Simulation summary

| formula | system | theory | remark | result |
|---|---|---|---|---|
| reaction RuCp2* → Ru(cyclo[CCHCHCHCH])(Cp)* + H* on Ru(0001) precovered with 1.9 (Cp) per nm² | surface cell area 1.59 nm² | rev-vdW-DF2 | this method missed its lab check on clean surfaces' barriers | intrinsic activation energy of the surface step, from the adsorbed reactant 0.06 eV |
| P(CH3)2* dissociation into PCH3* and CH3* on Cu(111) | - | r2SCAN+rVV10//rev-vdW-DF2 | the same calculation in rev-vdW-DF2 missed its lab check | intrinsic activation energy of the surface step, from the adsorbed reactant 1.25 eV |
| the reaction CH2CHC(O)CHCC* → CHCHC(O)CHCC* + H* on Rh(211) | - | RPBE//rev-vdW-DF2 | - | intrinsic activation energy of the surface step, from the adsorbed reactant 0.52 eV |
| CH2NC(ads) → CH2(ads) + CN(ads) on NiSi2(111) with Si termination | - | r2SCAN+rVV10//rev-vdW-DF2 | the same calculation in rev-vdW-DF2 missed its lab check | intrinsic activation energy of the surface step, from the adsorbed reactant 1.09 eV |
| CH3C(C)CH3_ad → CH3C(C)CH2_ad + H_ad on Al-terminated γ-TiAl (110) | - | rev-vdW-DF2 | this method missed its lab check | intrinsic activation energy of the surface step, from the adsorbed reactant 1.14 eV |
| surface dissociation step SiHCl2* + * → SiCl2* + H* on Co/Si-terminated CoSi(100) | - | r2SCAN+rVV10//rev-vdW-DF2 | the same calculation in rev-vdW-DF2 missed its lab check; the slab's lower magnetic state isn't used; the top lies below the separated reactants or products | intrinsic activation energy of the surface step, from the adsorbed reactant 0.23 eV |
| surface step COH(ads) → OH(ads) + C(ads) on C54-phase TiSi2(111) with Si termination | - | RPBE//rev-vdW-DF2 | - | intrinsic activation energy of the surface step, from the adsorbed reactant 0.27 eV |
| surface dissociation step CH3N(C)CH2CH* + * → CH3N(C)CH2C* + H* on Al/Co-terminated CoAl(110) | - | rev-vdW-DF2 | this method missed its lab check; the program warned about an electronic state | intrinsic activation energy of the surface step, from the adsorbed reactant 0.09 eV |
| the reaction SiHCl* → SiCl* + H* on Si-terminated HfSi(210) (axes b < c < a) | - | r2SCAN+rVV10//rev-vdW-DF2 | the same calculation in rev-vdW-DF2 missed its lab check | intrinsic activation energy of the surface step, from the adsorbed reactant 0.59 eV |
| the reaction Ta(CH3CH(CH2)CH3)Cl4* → Ta(CH3C(CH2)CH3)Cl4* + H* on Al-terminated Al3Ta(110) | - | rev-vdW-DF2 | this method missed its lab check; the barrier may be too low, as DFT didn't follow the whole path | intrinsic activation energy of the surface step, from the adsorbed reactant 0.75 eV |
| the reaction MoO(acac)2* → MoO(acac)* + acac* on Mo(321) | acac: acetylacetonate | optB88-vdW//rev-vdW-DF2 | the same calculation in rev-vdW-DF2 missed its lab check | intrinsic activation energy of the surface step, from the adsorbed reactant 0.74 eV |
| the reaction MoOCl4* → MoCl4* + O* on Si-terminated tetragonal MoSi2(112) precovered with 19.4 Mo per nm² | 1.24 nm² cell | r2SCAN+rVV10//rev-vdW-DF2 | the same calculation in rev-vdW-DF2 missed its lab check on clean surfaces' barriers; the surface itself rearranges; the layer rearranges into a lower form than its reference; an adsorbed state may be short-lived; it may split as it lands; the barrier may be far too high, as the path may not begin at the reactant's lowest pose; only an estimate, as no saddle converged | intrinsic activation energy of the surface step, from the adsorbed reactant 0.40 eV |
| reaction Sc(Me-amd)(Cp)* → Sc(Me-amd)* + (Cp)* on Al/Sc-terminated Al3Sc(111) | Me-amd: N,N'-dimethylacetamidinate | RPBE//rev-vdW-DF2 | DFT didn't follow the whole path | intrinsic activation energy of the surface step, from the adsorbed reactant 1.27 eV |
| MoO(NH)(OH)*-to-MoO(H2O)N* conversion on Mo/N-terminated beta-Mo2N(001) | - | optB88-vdW//rev-vdW-DF2 | the same calculation in rev-vdW-DF2 missed its lab check | intrinsic activation energy of the surface step, from the adsorbed reactant 1.69 eV |
| step Al(CH3CH(CH2)CH3)F2* → AlF2* + CH3CH(CH2)CH3* on the Al/Ni-terminated NiAl(110) surface | - | optB88-vdW//rev-vdW-DF2 | the same calculation in rev-vdW-DF2 missed its lab check | intrinsic activation energy of the surface step, from the adsorbed reactant 0.90 eV; transition-state energy relative to the gas-phase reactant -1.11 eV |
| reaction IrO(cod)* → Ir(cod)* + O* on Ir(111) | cod: 1,5-cyclooctadiene | optB88-vdW//rev-vdW-DF2 | the same calculation in rev-vdW-DF2 missed its lab check | intrinsic activation energy of the surface step, from the adsorbed reactant 0.07 eV |